With DFT (r2SCAN), we obtain for MoAu5 in Cmmm (with the lattice vectors of MoRh5) a near-Fermi-level density of states (DOS, window half-width ≈ 0.2 eV) of 0.573 states/eV per atom, an electron spin polarization in an energy window around E_F of -10.22 %, a G_H of 81.11 GPa, a Hill-averaged Young's modulus of 230.2 GPa, a max. atomic spin moment m_s of 1.344 Bohr magnetons and a ν_H of 0.419.